Simulation summary

compound; symmetry; theory; computed E_gap [eV]
W2TlSbSe6; Pc, No. 7; HSE06+D3; 1.0
Ga6In7AuAg14O28; P-1, No. 2; r2SCANh; 1.5
In2CdGeN4; I-42m, No. 121; DD-r2SCANH with spin-orbit coupling; 1.3
Ti2HfO6; C2/m, No. 12; r2SCAN; 3.7